Calculated properties

Cs4ZnAs2 (space group R-3m) by DFT-PBEsol -> effective mass of electrons 0.27 m_e
Mg2 S5 Se1 Zn4 (space group P3m1) by DFT-r2SCAN -> effective mass of electrons 0.20 m_e
Be1 Cd1 Hg1 Se3 (space group Imm2) by DFT-HSE06 -> effective mass of electrons 0.12 m_e
Be2TeO (space group Cm) by DFT (LDA) (remark: doubtful) -> effective mass of electrons 0.91 m_e